DFT results

A C atom (in C9H17HfN2O3; bonded to H and 2 C; C-C 1.34 to 1.49 Å) of the adsorbed product of the step O-Hf(C5H5)(NMe2)2* + O3 → O-Hf(NMe2)2(C5H5O3)* (earlier: HfCp(NMe2)3 binds at O-H and loses NMe2 as HNMe2) on (101) surface of α-cristobalite SiO2 with a single-silanol density of 4.9 nm⁻² (adsorbed at a surface density of 0.61 × 10¹⁴ per cm²) was studied in r²SCAN on r²SCAN+rVV10 geometries (remark: the product may have lower forms), where its ground-state q_Bader(C) equals 0.02 e, its atoms-in-molecules (AIM) charge on C with the core vacancy present and its charge counted equals -1.23 e and its adsorbate Bader electron gain in the core-hole state (overstates charge transfer) equals 0.09.
A C atom (bonded to 3 H and C) of intact adsorbed butanal on hydroxylated monoclinic HfO2(-111) surface (2.3 terminal OH/nm², 2.3 bridging OH/nm²) (adsorbed at a surface density of 0.76 × 10¹⁴ per cm²) was studied in r²SCAN on r²SCAN+rVV10 geometries (remark: a bond of the surface opens), where its ground-state q_Bader(C) equals 0.02 e, its atoms-in-molecules (AIM) charge on C with the core vacancy present and its charge counted equals -1.12 e and its adsorbate Bader electron gain in the core-hole state (overstates charge transfer) equals 0.12.